First-principles data

Q: What does DFT-r2SCAN give for Cu7Ag [C2/m]?
A: The nearest neighbours (Cu–Cu) is 2.50 Å and the nearest neighbours (Cu–Ag) is 2.58 Å.

Q: What does r²SCAN+rVV10 give for Cl6 Li1 Ru1 [C2/m]?
A: The nearest neighbours (Ru–Cl) is 2.28 Å and the nearest neighbours (Li–Cl) is 2.44 Å.

Q: What does r²SCAN+U give for O4 U1 Y1 [R-3m]?
A: The nearest neighbours (U–O) is 2.13 Å and the nearest neighbours (Y–O) is 2.34 Å.

Task: estimate the DFT-r2SCAN result for Ag1 Au2 Ga1 [P4/mmm].
Answer: nearest neighbours (Au–Ag) 2.81 Å and nearest neighbours (Au–Ga) 2.81 Å